Simulation summary

Q: What does PW91 give for the (11-20) facet of Ge4SiC3 (space group No. 156) (5.0 Å film)?
A: The theoretical E_g is 0.0 eV.